{"compound": "indium gallium oxide (amorphous, 1 In per 2 Ga)", "system": "O atom (bonded to 3 Ga at 1.80 to 2.00 Å), pristine, quenched model 4", "method": "r2SCAN with semicore states", "remark": "such values missed their lab check; a learned potential made the glass", "¹⁷O C_Q [MHz]": 5.74}
{"compound": "indium zinc oxide (amorphous, 5 In per 1 Zn)", "system": "O atom (bonded to 2 In and 1 Zn; 3.57 Å from the defect) at interstitial H (charge +1; as a hydroxyl; nearest metals In at 2.6 Å, In at 2.7 Å, In at 2.8 Å, In at 2.9 Å and In at 3.1 Å)", "method": "LAK on r2SCAN geometries", "remark": "such values missed their lab check; a learned potential made the glass", "¹⁷O C_Q [MHz]": -2.07}
{"compound": "indium zinc oxide (amorphous, 1 In per 2 Zn)", "system": "O atom (bonded to 1 In and 3 Zn; 2.50 Å from the defect) at interstitial H (charge -1; as a hydroxyl; nearest metals Zn at 2.5 Å, In at 2.8 Å, Zn at 2.9 Å, Zn at 3.1 Å and In at 3.1 Å)", "method": "HSE06 on r2SCAN geometries", "remark": "such values missed their lab check; a learned potential made the glass; it may ionize in a larger cell; metals trap two of the electrons, and in HSE06 such forms are almost never as stable as charge +1", "¹⁷O C_Q [MHz]": 4.71}
{"compound": "indium zinc oxide (amorphous, 1 In per 5 Zn)", "system": "O atom (bonded to 1 In and 3 Zn; to 4 Zn without the defect; 2.21 Å from the defect) at an O vacancy (charge +2; the missing O was bonded to 4 Zn; nearest metals Zn at 2.2 Å, Zn at 2.2 Å, Zn at 2.3 Å, Zn at 2.6 Å and In at 2.9 Å)", "method": "HSE06 on r2SCAN geometries", "remark": "such values missed their lab check; a learned potential made the glass; the sign means little, as η is near 1", "¹⁷O C_Q [MHz]": -1.84}
{"compound": "amorphous InGaZnO4 with a low mass density of 5.53 g cm⁻³", "system": "O atom (bonded to 1 In, 1 Ga and 2 Zn; 3.07 Å from the defect) at an O vacancy with one H 2.2 Å away (charge -1; as H on metal; the missing O was bonded to 2 In and 1 Ga; the metals nearest to the vacant site are In at 1.4 Å, In at 1.9 Å, Ga at 2.9 Å, Zn at 3.0 Å and Ga at 3.1 Å)", "method": "HSE06 on r2SCAN geometries", "remark": "such values missed their lab check; a learned potential made the glass; it may ionize in a larger cell; metals trap two of the electrons, and in HSE06 such forms are almost never as stable as charge +1", "¹⁷O C_Q [MHz]": -2.92}
{"compound": "gallium zinc oxide (amorphous, 5 Ga per 1 Zn)", "system": "O atom (bonded to 4 Ga; 3.88 Å from the defect) at an O vacancy holding two H (charge 0; as two H on metals; the missing O was bonded to 3 Ga; nearest metals Ga at 1.8 Å, Ga at 2.1 Å, Ga at 2.2 Å, Ga at 3.1 Å and Zn at 3.4 Å)", "method": "DFT-r2SCAN", "remark": "such values missed their lab check; a learned potential made the glass", "¹⁷O C_Q [MHz]": -1.63, "quadrupolar asymmetry parameter ηQ": 0.77}
{"compound": "a-InGaZnO (In:Ga:Zn = 1:4:1)", "system": "O atom (bonded to 2 In, 1 Ga and 1 Zn; 3.46 Å from the defect) at an O vacancy holding one H (charge +1; as H on metal; the missing O was bonded to 2 Ga and 1 Zn; nearest metals Ga at 1.9 Å, Ga at 1.9 Å, Zn at 2.3 Å, Zn at 3.6 Å and Zn at 3.7 Å)", "method": "HSE06 on r2SCAN geometries", "remark": "such values missed their lab check; a learned potential made the glass", "¹⁷O C_Q [MHz]": 3.22}
{"compound": "amorphous In-Ga-Zn oxide (In:Ga:Zn = 3:2:1)", "system": "O atom (bonded to 1 In, 1 Ga and 1 Zn; 3.33 Å from the defect) at an O vacancy holding one H (charge -1; as H on metal; the missing O was bonded to 1 In, 2 Ga and 1 Zn; nearest metals Ga at 1.8 Å, Ga at 2.2 Å, In at 2.5 Å, Ga at 3.0 Å and Zn at 3.2 Å)", "method": "DFT-r2SCAN", "remark": "such values missed their lab check; a learned potential made the glass; it may ionize in a larger cell; metals trap two of the electrons, and in HSE06 such forms are almost never as stable as charge +1; includes a lasting rearrangement of the glass; the sign means little, as η is near 1", "¹⁷O C_Q [MHz]": -4.56, "quadrupolar asymmetry parameter ηQ": 0.97}
{"compound": "gallium zinc oxide (amorphous, 1 Ga per 1 Zn)", "system": "O atom (bonded to 1 Ga and 2 Zn; 3.12 Å from the defect) at an O vacancy (charge 0; the missing O was bonded to 3 Ga; nearest metals Ga at 1.5 Å, Ga at 1.9 Å, Ga at 2.1 Å, Zn at 3.2 Å and Zn at 3.6 Å)", "method": "HSE06 on r2SCAN geometries", "remark": "such values missed their lab check; a learned potential made the glass; includes a lasting rearrangement of the glass", "¹⁷O C_Q [MHz]": 4.70}
{"compound": "indium gallium oxide (amorphous, 1 In per 5 Ga)", "system": "O atom (bonded to 3 Ga at 1.89 to 2.03 Å), pristine, quenched model 4", "method": "r2SCAN with semicore states", "remark": "such values missed their lab check; a learned potential made the glass", "¹⁷O C_Q [MHz]": 5.76}
{"compound": "indium zinc oxide (amorphous, 2 In per 1 Zn)", "system": "O atom (neighbours In at 2.12 Å (which has 5 O), In at 2.13 Å (5 O), In at 2.42 Å (5 O), In at 2.49 Å (6 O); 2.44 Å from the defect) at an O vacancy (charge +2; the missing O was bonded to 4 In; nearest metals In at 2.4 Å, In at 2.4 Å, In at 2.7 Å, In at 2.9 Å and Zn at 3.6 Å)", "method": "HSE06 on r2SCAN geometries", "remark": "such values missed their lab check; a learned potential made the glass", "¹⁷O C_Q [MHz]": 4.93, "quadrupolar asymmetry parameter ηQ": 0.21}
{"compound": "a-InGaZnO (In:Ga:Zn = 2:3:1)", "system": "O atom (neighbours Ga at 1.88 Å (which has 4 O), In at 2.13 Å (5 O), In at 2.17 Å (6 O); 2.78 Å from the defect) at an O vacancy (charge +2; the missing O was bonded to 2 In, 1 Ga and 1 Zn; nearest metals In at 2.0 Å, Zn at 2.0 Å, In at 2.4 Å, Ga at 2.6 Å and Ga at 3.6 Å)", "method": "HSE06 on r2SCAN geometries", "remark": "such values missed their lab check; a learned potential made the glass", "¹⁷O C_Q [MHz]": 4.71, "quadrupolar asymmetry parameter ηQ": 0.08}
{"compound": "indium gallium oxide (amorphous, 2 In per 1 Ga)", "system": "O atom (bonded to 1 In and 2 Ga at 1.89 to 2.14 Å), pristine, quenched model 5", "method": "LAK on r2SCAN geometries", "remark": "such values missed their lab check; a learned potential made the glass", "¹⁷O C_Q [MHz]": 4.48}
{"compound": "a-InGaZnO (In:Ga:Zn = 2:1:3)", "system": "O atom (bonded to 2 In and 1 Zn; 1.62 Å from the defect) at interstitial H (charge -1; as a hydroxyl; nearest metals Zn at 2.2 Å, In at 2.4 Å, In at 2.6 Å, Zn at 2.7 Å and Zn at 2.8 Å)", "method": "HSE06 on r2SCAN geometries", "remark": "such values missed their lab check; a learned potential made the glass; it may ionize in a larger cell; metals trap two of the electrons, and in HSE06 such forms are almost never as stable as charge +1", "¹⁷O C_Q [MHz]": 3.95}
{"compound": "a-InGaZnO (In:Ga:Zn = 10:1:1)", "system": "O atom (bonded to 3 In; 3.64 Å from the defect) at interstitial H (charge -1; as H on metal; nearest metals Zn at 1.9 Å, Ga at 2.0 Å, In at 2.1 Å, In at 3.1 Å and In at 3.1 Å)", "method": "HSE06 on r2SCAN geometries", "remark": "such values missed their lab check; a learned potential made the glass; usually not the lowest form at this charge", "¹⁷O C_Q [MHz]": 4.07}
{"compound": "amorphous Ga-Zn oxide (Ga:Zn = 1:2)", "system": "O atom (bonded to 1 Ga and 2 Zn; 1.52 Å from the defect) at interstitial H (charge +1; as a hydroxyl; nearest metals Ga at 2.2 Å, Ga at 2.4 Å, Zn at 2.5 Å, Zn at 2.7 Å and Zn at 2.9 Å)", "method": "LAK on r2SCAN geometries", "remark": "such values missed their lab check; a learned potential made the glass", "¹⁷O C_Q [MHz]": -3.65}
{"compound": "amorphous In-Ga oxide (In:Ga = 1:1)", "system": "O atom (bonded to 2 In and 2 Ga; 3.66 Å from the defect) at an O vacancy holding one H (charge +1; as H on metal; the missing O was bonded to 2 In and 2 Ga; nearest metals Ga at 1.6 Å, In at 2.2 Å, In at 2.3 Å, Ga at 2.6 Å and Ga at 3.6 Å)", "method": "LAK on r2SCAN geometries", "remark": "such values missed their lab check; a learned potential made the glass", "¹⁷O C_Q [MHz]": -2.27}
{"compound": "gallium zinc oxide (amorphous, 2 Ga per 1 Zn)", "system": "O atom (bonded to 2 Ga and 1 Zn; 3.39 Å from the defect) at interstitial H (charge -1; as a hydroxyl; nearest metals Ga at 2.4 Å, Zn at 2.4 Å, Zn at 2.5 Å, Ga at 3.0 Å and Ga at 3.4 Å)", "method": "HSE06 on r2SCAN geometries", "remark": "such values missed their lab check; a learned potential made the glass; metals trap two of the electrons; includes a lasting rearrangement of the glass", "¹⁷O C_Q [MHz]": 5.43}
{"compound": "gallium zinc oxide (amorphous, 1 Ga per 5 Zn)", "system": "O atom (bonded to 2 Ga and 2 Zn at 1.82 to 2.50 Å), pristine, quenched model 7", "method": "r2SCAN with semicore states", "remark": "such values missed their lab check; a learned potential made the glass; the sign means little, as η is near 1", "¹⁷O C_Q [MHz]": -3.43}
{"compound": "a-InGaZnO (In:Ga:Zn = 3:1:1)", "system": "O atom (bonded to 4 In at 2.12 to 2.32 Å), pristine, quenched model 6", "method": "LAK on r2SCAN geometries", "remark": "such values missed their lab check; a learned potential made the glass", "¹⁷O C_Q [MHz]": -3.02}
{"compound": "indium zinc oxide (amorphous, 1 In per 1 Zn)", "system": "O atom (bonded to 2 In and 2 Zn; 3.00 Å from the defect) at an O vacancy with one H 2.3 Å away (charge -1; as H on metal; the missing O was bonded to 1 In and 3 Zn; the metals nearest to the vacant site are In at 1.9 Å, Zn at 2.0 Å, Zn at 2.2 Å, Zn at 2.2 Å and In at 3.0 Å)", "method": "HSE06 on r2SCAN geometries", "remark": "such values missed their lab check; a learned potential made the glass; it may ionize in a larger cell; metals trap two of the electrons, and in HSE06 such forms are almost never as stable as charge +1; the sign means little, as η is near 1", "¹⁷O C_Q [MHz]": -1.76}
{"compound": "non-crystalline Ga2O3", "system": "O atom (bonded to 3 Ga; 3.16 Å from the defect) at interstitial H (charge -1; as H on metal; nearest metals Ga at 1.7 Å, Ga at 1.9 Å, Ga at 2.8 Å, Ga at 3.2 Å and Ga at 3.3 Å)", "method": "LAK on r2SCAN geometries", "remark": "such values missed their lab check; a learned potential made the glass; usually not the lowest form at this charge", "¹⁷O C_Q [MHz]": 6.23}